First-principles data

| formula | space group | functional | energy of formation [eV per atom] |
|---|---|---|---|
| tetragonal B1 C1 Ni4 | #123 | OFR2 | -0.05 |
| rhombohedral Ag1 Br2 Cs1 | #166 | r²SCAN | -1.26 |